Calculated properties

DFT-r2SCAN gives Ir solute atom in the [001]-tilt Σ5 (310) symmetric grain boundary of bcc Mo (Mo substitutional site, 2.1 Å off the boundary plane, 1 solute/0.78 nm²) (remark: this method missed its lab check) a segregation energy from a substitutional site in bulk Mo (negative if bound) of -0.64 eV.
ωB97M-V/SMD//B3LYP-D4 gives the breaking of the W-O bond in a cluster model of WO3, WO2(OH)-OWO2OH, on reaction with H3PO4 in the aqueous phase (6 additional explicit waters, etchant concentration 1 mol/L, via initial coordination of the entering group to the metal) (remark: this method missed its lab check; the change with temperature is unreliable; the vibrations don't confirm a saddle; the metal has fewer neighbors than in many solids, so may react far more easily than its film; the metal may hold too few waters; ωB97M-V's barriers on metals are below measured ones; forms with a further bridge, which can be much lower, were left out) a Gibbs energy barrier at 80 °C (largest rise from the reactants or any minimum reached first) of 40.0 kJ/mol, a log10 of the Eyring rate per bond in s⁻¹ (80 °C, 1 mol/L of etchant) of 7.0, a Gibbs energy barrier at 160 °C (largest rise from the reactants or any minimum reached first) of 41.3 kJ/mol and a log10 of the Eyring rate per bond in s⁻¹ (160 °C, 1 mol/L of etchant) of 8.0.
r2SCAN on r2SCAN+rVV10 geometries predicts that a surface Hf atom (bonded to 6 O, and to O of the adsorbate; 1.3 Å below the adsorbate-free surface's top heavy atom) beside reacted SiMe3(OH) (split into C3H9OSi (on Hf) and H (on O)) on bare monoclinic-phase HfO2 (-111) substrate (θ = 0.76 nm⁻²) (remark: other products may be lower) has a Bader charge of Hf (ground state) of 2.65 e and a Bader charge of Hf (with the core hole, counting its charge) of 2.80 e.
r2SCAN on r2SCAN+rVV10 geometries predicts that a vacancy of O at the 180° domain wall on (100) in polar orthorhombic (Pca21) ZrO2 (with the tetragonal pattern reversed and the polar layers in register, charge 0, defect at (0.25, 0.25, 0.25) of the non-polar parent's cell, 4-fold O site, one defect per 51 Å² of wall, wall moving with oxygen crossing the cation plane) (remark: not checked against measurements) has a barrier for the wall to step through the defect (easier direction) of 0.052 eV, a barrier for the wall to step through the defect (harder direction) of 0.169 eV, a highest overall climb for the wall to pass the defect (easier direction) of 0.184 eV, a highest overall climb for the wall to pass the defect (harder direction) of 0.189 eV and a barrier for the same area of wall without the defect of 0.071 eV.
r2SCAN+rVV10 predicts that the etch step (*Si)GeF3 + HF(g) → *SiH + GeF4(g) (HF breaking the last Ge-Si back bond; once the site has reacted with 2 HF) on Si0.5Ge0.5(100)-(2×1), with one H on each dimer atom (at the Ge that starts bonded to F at 1.73, F at 1.75, F at 1.75 and Si at 2.39 Å, whose 2.39 Å bond breaks, 1.22 nm² cell) (remark: one random arrangement of the alloy) has a change in the cell's outward dipole (at the transition state, from the surface before the step) of -0.08 e Å, a Hirshfeld charge of the reacting Si atom (at the transition state) of 0.04 e, a Hirshfeld charge of the reacting Ge atom (at the transition state) of 0.56 e, a Hirshfeld charge of the reacting F atom (at the transition state) of -0.16 e and a Hirshfeld charge of the reacting H atom (at the transition state) of 0.02 e.
optB86b-vdW predicts that a stack of WS2, MoS2 and WS2 (bottom to top) in AbA CaC AbA stacking (sites lettered from the bottom, anions in capitals, strained to a common lattice) (remark: not checked against measurements; this method probably binds layers somewhat too strongly) has an interlayer binding energy (per interface) of 25.07 meV/Å².
LDA on r2SCAN+rVV10 geometries predicts that the Rh(111)/Pca2_1-Hf0.5Zr0.5O2(111)/Rh(111) junction in short circuit (6 cation planes thick, ordered alloy, fcc Rh strained to fit the film, abrupt single-domain model, polarization counted from cubic fluorite, with 1/2 F added for each outermost cation at its top interface, polarized toward the top interface) (remark: not checked against measurements; rough, as the potential in the film isn't linear; the film became distorted at an interface) has a shift of the top interface's electron barrier from the stoichiometric interface's of 0.31 eV.
HSE06 on r2SCAN geometries gives an O atom (bonded to 1 Ga and 3 Zn; 3.22 Å from the defect) at an O vacancy (charge +2; the missing O was bonded to 1 Ga and 3 Zn; nearest metals Zn at 1.7 Å, Ga at 2.3 Å, Ga at 2.6 Å, Zn at 2.8 Å and Zn at 2.8 Å) in amorphous mixed oxide of indium, gallium and zinc in the atomic proportions 1:3:6 (remark: such values missed their lab check; a learned potential made the glass; includes a lasting rearrangement of the glass; the sign means little, as η is near 1) a quadrupole coupling C_Q of ¹⁷O of 3.99 MHz.
PBEsol on r2SCAN geometries predicts that vacancy-assisted Ta migration in NbN (space group P-6m2) (substituting for Nb, as a complex with a vacant Nb site) (remark: not checked against measurements; activation energies built on it missed their lab check) has a migration barrier (along [001]) of 3.20 eV, a upper bound on the migration barrier (in all three dimensions) of 3.45 eV and a top of the highest hop in which the guest moves (above the lowest guest-vacancy pair) of 2.09 eV.
LC-ωPBE-D3(BJ)/SMD//B3LYP-D4 gives In–P bond oxidation in In(OH)2(H2O)-PH2 (InP cluster model) by aqueous H2O2 (6 more waters included explicitly, 1 mol dm⁻³ etchant, oxidation proceeds stepwise) (remark: this method missed its lab check; includes the metal's uptake of water; the metal may hold too few waters) a Gibbs energy of the reactant complex relative to the separated reactants (25 °C) of -21.0 kJ/mol, a Gibbs energy of the first transition state relative to the separated reactants (In-O forms and 2 H transfers, 25 °C) of 13.2 kJ/mol, a Gibbs energy of the intermediate relative to the separated reactants (with the bond whole and a new group other than water on the metal, 25 °C) of -6.8 kJ/mol, a Gibbs energy of the second transition state relative to the separated reactants (P-O forms, In-P breaks and O-O breaks, 25 °C) of 128.2 kJ/mol and a Gibbs energy of the product complex relative to the separated reactants (25 °C) of -340.6 kJ/mol.
r2SCAN ΔSCF on r2SCAN+rVV10 geometries predicts that an N atom (bonded to 3 H, and to Zn of the surface; donating 2 H bonds to O) of intact adsorbed NH3 on hydroxylated (0001) surface of wurtzite ZnO with 5.6 bridging OH groups per nm² (θ = 0.92 nm⁻²) (remark: not checked against measurements; the slab has an unscreened polarization field; a bond of the surface opens) has a core-level N 1s binding-energy shift (relative to N bonded to 3 H in gaseous NH3) of -2.83 eV, an initial-state part of the N 1s shift (relative to N bonded to 3 H in gaseous NH3) of -0.49 eV and a final-state (screening) part of the N 1s shift (relative to N bonded to 3 H in gaseous NH3) of -2.34 eV.
harmonic transition-state theory on r2SCAN+rVV10//rev-vdW-DF2 gives the reaction H2* → 2 H* on Si-terminated C54-TiSi2(111) precovered with 10.3 Cl per nm² (in-plane cell area 1.36 nm²) (remark: the same calculation in rev-vdW-DF2 missed its lab check on clean surfaces' barriers; the layer has a lower arrangement that the search missed; the barrier may be far too high, as the path may not begin at the reactant's lowest pose; the surface itself rearranges; counts from the reactant's rearranged layer; the top may be too high, as its layer is in a higher form than the reactant's; may include a further rebuilding of the surface) a log10 of the reaction probability per collision from the gas (300 °C, if the layer doesn't block it) of -5.1.
RPBE//r2SCAN+rVV10 predicts that the etch step *TiF + HF(g) → *TiF-F + H (on 1 O) (HF splitting its H-F bond) on fluorinated anatase TiO2 (001) surface bearing 4.7 terminal F/nm² (surface area of 1.28 nm² per cell) (remark: not checked against measurements; a higher saddle may lie on the way; the saddle covers only a later part of the step; the saddle covers only part of the step) has a reverse barrier of 0.67 eV.
r2SCAN ΔSCF on r2SCAN+rVV10 geometries gives a C atom (bonded to O and Mo; C-O 1.14 Å, C-Mo 2.06 Å; one of 2 alike) of intact adsorbed Mo(CO)6 on bare AlN (10-10) substrate (θ = 1.08 nm⁻²) (remark: not checked against measurements; a bond of the surface opens) a core-level C 1s binding-energy shift (relative to C bonded to O and Mo in gaseous hexacarbonylmolybdenum) of -2.73 eV, an initial-state part of the C 1s shift (relative to C bonded to O and Mo in gaseous hexacarbonylmolybdenum) of -1.43 eV and a final-state (screening) part of the C 1s shift (relative to C bonded to O and Mo in gaseous hexacarbonylmolybdenum) of -1.30 eV.
HISS gives interstitial Si near the interface of SiO2 on Si(001) (model 3) (0.2 Å into the amorphous SiO2 from interface 1, bonded to 2 O + 2 Si at charge +2, bonded to 1 O + 2 Si at charge 0, Fermi level at the VBM of Si, against Si) (remark: one site in one model; not checked against measurements) a formation energy (charge +2) of 2.52 eV and a formation energy (charge 0) of 2.43 eV.
DFT-PBEsol gives randomly placed Nb atoms on Ir sites in Ir (space group Fm-3m) (5.8 per 100 lattice sites) a density of states at the Fermi level of 0.85 states/(eV atom).